## Al4Ca (I4/mmm), interstitial Al, in an open site, not as a dumbbell, lowest such form found
r2SCAN + dilute-defect thermodynamics with r2SCAN vibrations results
remark: not checked against measurements
log10 of the equilibrium defect concentration per lattice site at 400 °C in the stoichiometric crystal: -14.0
log₁₀ of the thermal-equilibrium defect concentration per lattice site at 400 °C for an 0.2 at.% Al excess: -13.2
log₁₀ of the thermal-equilibrium defect concentration per lattice site at 400 °C for an 0.2 at.% Ca excess: -17.3